| crystal | system | theory | remark | number of s electrons gained within the atom's sphere on introducing the defect |
|---|---|---|---|---|
| amorphous In-Zn oxide (In:Zn = 1:1) | Zn atom (with a share of the trapped electrons; neighbours O at 1.97, 1.97 and 2.03 Å; nearest metal Zn at 2.77 Å; 1.75 Å from the defect) at an O vacancy with one H 2.3 Å away (charge -1; as H on metal; the missing O was bonded to 1 In and 3 Zn; the metals nearest to the vacant site are In at 1.5 Å, Zn at 1.7 Å, Zn at 1.9 Å, Zn at 2.4 Å and Zn at 3.4 Å) | r²SCAN | a learned potential made the glass; it may ionize in a larger cell; metals trap two of the electrons, and in HSE06 such forms are almost never as stable as charge +1 | 0.05 |
| amorphous Ga2O3 | Ga atom (with a share of the trapped electrons; neighbours O at 1.87, 1.89 and 1.96 Å; nearest metal Ga at 2.49 Å; 1.41 Å from the defect) at an O vacancy (charge 0; the missing O was bonded to 2 Ga; nearest metals Ga at 1.4 Å, Ga at 1.6 Å, Ga at 2.7 Å, Ga at 3.6 Å and Ga at 3.6 Å) | r²SCAN | a learned potential made the glass | 0.09 |
| amorphous In-Zn oxide (In:Zn = 1:2) | In atom (with a share of the trapped electrons; neighbours O at 2.06, 2.18 and 2.23 Å; nearest metal Zn at 2.64 Å; 1.6 Å from the defect) at an O vacancy with one H 4.2 Å away (charge -1; as H on metal; the missing O was bonded to 2 In and 2 Zn; the metals nearest to the vacant site are In at 1.6 Å, Zn at 2.0 Å, Zn at 2.5 Å, In at 3.1 Å and Zn at 3.3 Å) | r²SCAN | a learned potential made the glass; it may ionize in a larger cell; metals trap two of the electrons, and in HSE06 such forms are almost never as stable as charge +1 | 0.16 |
| amorphous In-Ga oxide (In:Ga = 1:5) | Ga atom (with a share of the trapped electrons; neighbours O at 1.88, 1.97 and 2.03 Å; nearest metal Ga at 2.52 Å; 1.51 Å from the defect) at an O vacancy with one H 2.2 Å away (charge -1; as H on metal; the missing O was bonded to 3 Ga; the metals nearest to the vacant site are Ga at 1.5 Å, Ga at 1.6 Å, Ga at 2.2 Å, In at 3.2 Å and Ga at 3.4 Å) | r²SCAN | a learned potential made the glass; metals trap two of the electrons, and in HSE06 such forms are almost never as stable as charge +1 | 0.14 |
| a-In–Ga–Zn–O with cation ratio In:Ga:Zn = 1:1:4 | In atom (with a share of the trapped electrons; neighbours O at 2.08, 2.09 and 2.12 Å; nearest metal In at 2.77 Å; 3.54 Å from the defect) at interstitial H (charge -1; as a hydroxyl; nearest metals Zn at 2.5 Å, Zn at 2.5 Å, In at 2.7 Å, Zn at 2.7 Å and Zn at 2.8 Å) | r²SCAN | a learned potential made the glass; metals trap two of the electrons, and in HSE06 such forms are almost never as stable as charge +1; includes a lasting rearrangement of the glass | 0.11 |
| amorphous In-Zn oxide (In:Zn = 1:5) | Zn atom (with a share of the trapped electrons; neighbours O at 1.96, 1.98 and 1.99 Å; nearest metal Zn at 2.34 Å; 4.86 Å from the defect) at interstitial H (charge -1; as a hydroxyl; nearest metals Zn at 2.3 Å, Zn at 2.3 Å, Zn at 2.6 Å, In at 2.6 Å and In at 2.6 Å) | r²SCAN | a learned potential made the glass; metals trap two of the electrons, and in HSE06 such forms are almost never as stable as charge +1 | 0.08 |
| In-Ga-O in the amorphous phase (In:Ga at. ratio 3:1) | In atom (with a share of the trapped electrons; neighbours O at 2.07, 2.13, 2.15 and 2.45 Å; nearest metal In at 2.91 Å; 2.76 Å from the defect) at interstitial H (charge -1; as a hydroxyl; nearest metals Ga at 2.7 Å, Ga at 2.7 Å, In at 2.8 Å, In at 2.8 Å and Ga at 3.2 Å) | r²SCAN | a learned potential made the glass; metals trap two of the electrons, and in HSE06 such forms are almost never as stable as charge +1; includes a lasting rearrangement of the glass | 0.07 |
| amorphous In-Ga-Zn oxide (In:Ga:Zn = 2:3:1) | In atom (with a share of the trapped electrons; neighbours O at 2.16, 2.19 and 2.28 Å; nearest metal In at 2.95 Å; 2.47 Å from the defect) at interstitial H (charge -1; as a hydroxyl; nearest metals Zn at 2.4 Å, In at 2.5 Å, In at 2.5 Å, Ga at 2.7 Å and Ga at 2.7 Å) | r²SCAN | a learned potential made the glass; metals trap two of the electrons, and in HSE06 such forms are almost never as stable as charge +1 | 0.26 |